{"formula": "gas-phase dissociative electron attachment e⁻ + Ir(acac)(C2H4) → Ir(C2H4) + acac⁻", "case": "acac: acetylacetonato", "xc": "B2GP-PLYP-D3(BJ)//ωB97X-D3(BJ)", "remark": "not checked against measurements", "reaction threshold energy from thermochemistry at 0 K [eV]": 0.98}
{"formula": "one Ir atom on free-standing single-layer 1H-MoS2 with a lone substitutional Nb on one Mo position", "case": "at its adsorption site", "xc": "r²SCAN+rVV10", "remark": "this method missed its lab check", "atom–sheet distance, measured from the sheet's mid-plane [Å]": 2.69}
{"formula": "gaseous SOCl2", "case": "name: thionyl chloride", "xc": "ωB97X-D3(BJ)", "Hirshfeld charge on S [e]": 0.40, "Hirshfeld charge on O [e]": -0.26, "q_Hirshfeld per Cl atom [e]": -0.07}
{"formula": "amorphous SiO2 with 1.4 free OH per nm²", "case": "etch step (*O)3SiF + H2O(g) → (*O)2SiF(OH) + *OH (H2O breaking the Si-O back bond), at the Si that starts bonded to F at 1.58, O at 1.62, O at 1.64 and O at 1.66 Å, whose 1.66 Å bond breaks, 1.45 nm² cell", "xc": "HSE06-D3(BJ)//r²SCAN+rVV10", "remark": "r2SCAN+rVV10 missed its lab check on barriers; a higher saddle may lie on the way; one patch of a glass that a learned potential made; one site of one small amorphous model; the surface is metastable, as it has a lower form", "intrinsic activation barrier (referenced to the adsorbed reactants) [eV]": 0.72, "relative TS energy (separated reactants = 0) [eV]": 0.04, "backward activation energy E_a,b [eV]": 1.77}